First-principles data

| compound | space group | functional | density of states within about 0.2 eV of the Fermi level [states/eV per atom] |
|---|---|---|---|
| Cu<sub>3</sub>Pd<sub>3</sub>In<sub>2</sub>SnSb | Pm | DFT (LDA) | 0.294 |